{"formula": "strontium molybdate", "sg": "I41/a, tetragonal", "case": "at a pressure of 16 GPa", "xc": "r²SCAN", "remark": "doubtful", "electron effective mass [mₑ]": 3.18}
{"formula": "Pb2CdBeSe4", "sg": "P3m1", "xc": "WC", "computed direct gap Eg,dir [eV]": 1.054}
{"formula": "C3P2Ta5", "sg": "R-3m, rhombohedral", "xc": "r²SCAN", "cell volume per atom [Å³/atom]": 12.9}
{"formula": "Cd6S2SeTe3", "sg": "Cm, monoclinic", "case": "(001)-plane biaxial strain: +2%", "xc": "r²SCAN", "harmonic average of the effective mass of holes over crystal directions [mₑ]": 0.254, "strain-induced change in total energy [meV/atom]": 3.772, "direction-averaged in-plane stress σip (positive for tension) [GPa]": 1.051}
{"formula": "AlGeMn6", "sg": "P-6m2, hexagonal", "xc": "HSE06", "remark": "not the ground state", "net magnetization [Bohr magnetons per atom]": 3.14}
{"formula": "BiInOS2", "sg": "P4/nmm, tetragonal", "xc": "r2SCAN+D3(BJ)", "density [g/cm^3]": 6.826, "nearest-neighbor distance averaged over all atoms [angstrom]": 2.384, "cell length a [angstrom]": 3.917, "c-axis length [angstrom]": 12.81, "mean radius of the first coordination shell around the indium site [angstrom]": 2.370}
{"formula": "In4Mn3PdY2", "sg": "P-4m2, tetragonal", "xc": "r²SCAN", "E_f [eV/atom]": -0.29}
{"formula": "CaCuGa2Pd", "sg": "I-4m2, tetragonal", "xc": "r²SCAN", "cell length a [angstrom]": 4.319, "c-axis length [angstrom]": 9.894, "density [g/cm^3]": 6.288, "nearest-neighbor distance averaged over all atoms [angstrom]": 2.633, "d_min(Pd–first shell) [angstrom]": 2.470, "distance from Pd to its farthest first-shell neighbor [angstrom]": 2.470}
{"formula": "K2TeBr4I2", "sg": "C2/m", "case": "-2% biaxial strain in the (010) plane", "xc": "r²SCAN", "harmonic average of the effective mass of holes over crystal directions [mₑ]": 1.056, "strain-induced change in total energy [meV/atom]": 2.194, "direction-averaged in-plane stress σip (positive for tension) [GPa]": -0.439}
{"formula": "UIn", "sg": "P4/mmm", "xc": "PBEsol", "elastic modulus C12 [GPa]": 33.62, "elastic modulus C13 [GPa]": 59.37, "elastic modulus C33 [GPa]": 190.7, "elastic modulus C44 [GPa]": 85.37, "Poisson's ratio (Voigt–Reuss–Hill average)": 0.226, "aggregate compressional wave velocity VP [km/s]": 3.493}
{"formula": "As4Co3La2Mn", "sg": "P-4m2, tetragonal", "xc": "PBEsol", "net magnetization [Bohr magnetons per atom]": 0.29}
{"formula": "Fe7Ga", "sg": "I4/mmm, tetragonal", "xc": "PET-OMat-S (machine-learned potential)", "elastic modulus C44 [GPa]": 111.0, "Poisson's ratio (Voigt–Reuss–Hill average)": 0.288, "aggregate compressional wave velocity VP [km/s]": 5.148, "transverse sound velocity vt of the polycrystalline aggregate [km/s]": 2.808, "Debye temperature ΘD from the average sound velocity [K]": 410.2}
{"formula": "chromium diboride", "sg": "R-3m, rhombohedral", "case": "(10-10)-plane biaxial strain: -2.4%", "xc": "r²SCAN", "ε⊥ (normal to the (10-10) plane) [%]": 1.034}
{"formula": "Ba2Bi2O7", "sg": "Imma", "xc": "HSE06", "computed direct gap Eg,dir [eV]": 1.651}
{"formula": "corundum-type Mg4Ta2O9", "sg": "P-3c1", "case": "+0.75% biaxial strain in the (0001) plane", "xc": "B3LYP", "computed direct gap Eg,dir [eV]": 6.184}
{"formula": "AgCu2F8Sc", "sg": "I-4, tetragonal", "case": "+3.6% (001) biaxial strain, out-of-plane dimension fixed", "xc": "HSE06", "largest single-site spin moment (m_max) [Bohr magnetons]": 0.852, "strain-induced change in total energy [meV/atom]": 22.13, "direction-averaged in-plane stress σip (positive for tension) [GPa]": 7.205}
{"formula": "F6GeLiRb", "sg": "P312, trigonal", "xc": "MS2", "remark": "doubtful: it includes the strain energy of another functional's geometry", "E_f [eV/atom]": -2.69}
{"formula": "Lu4Sn3PbO14", "sg": "R-3m", "xc": "r²SCAN", "harmonic average of the effective mass of holes over crystal directions [mₑ]": 1.091}
{"formula": "CoMn2Si", "sg": "F-43m, cubic", "xc": "SOGGA", "density of states within about 0.2 eV of the Fermi energy [states/eV per atom]": 0.768, "average Fermi velocity [10⁵ m/s]": 1.378, "spin polarization near the Fermi level [%]": 97.40, "largest single-site spin moment (m_max) [Bohr magnetons]": 2.483}
{"formula": "Au5Co", "sg": "P4/mmm, tetragonal", "xc": "PBEsol", "net magnetization [Bohr magnetons per atom]": 0.30}
{"formula": "AgCd2InSe4", "sg": "Cm", "xc": "PBEsol", "E_f [eV/atom]": -0.45}
{"formula": "Cr3MnO8", "sg": "Cm, monoclinic", "xc": "PBEsol", "cell volume per atom [Å³/atom]": 10.7}
{"formula": "orthorhombic BaCu2Se2", "case": "(001)-plane biaxial strain: -1.5%", "xc": "M06-HF", "strong-absorption onset (α = 10 μm⁻¹) [eV]": 7.269, "reflectivity R(λ = 589 nm) [%]": 13.66, "RI at 589 nm": 2.173, "imaginary part of the refractive index at 589 nm": 0.000, "RI at 193 nm": 2.618, "imaginary part of the refractive index at 193 nm": 0.000}
{"formula": "Li6MoO6", "sg": "R-3, rhombohedral", "xc": "WC", "electron effective mass [mₑ]": 1.80}